First-principles data

Within rev-vdW-DF2, Y adatom on free-standing O-doped 1H-TaS2 monolayer (one upper-face S replaced by O) (at the transition state for passing through) is found to have a nearest-neighbour Y–Ta distance of 3.21 Å and a sheet deformation energy of 6.76 eV.